| formula | system | functional | remark | oxygen-17 isotropic hyperfine coupling (HFC) [MHz] | smallest-magnitude ¹⁷O A-tensor principal component [MHz] | ¹⁷O hyperfine tensor eigenvalue of second-largest magnitude [MHz] | largest-magnitude principal component of the oxygen-17 hyperfine interaction [MHz] |
|---|---|---|---|---|---|---|---|
| amorphous InGaZnO4 with a low mass density of 4.75 g cm⁻³ | O atom (neighbours Ga at 1.84 Å (which has 3 O), Ga at 1.88 Å (4 O), Zn at 2.17 Å (5 O); 2.23 Å from the defect) at an O vacancy with one H 3.6 Å away (charge 0; as H on metal; the missing O was bonded to 1 In, 2 Ga and 1 Zn; the metals nearest to the vacant site are Ga at 1.8 Å, Zn at 2.7 Å, Ga at 3.0 Å, Ga at 3.4 Å and Ga at 3.7 Å) | r2SCAN | not checked against measurements; a learned potential made the glass; this form is never the stable one in HSE06 | -94.0 | -76.0 | -77.0 | -129 |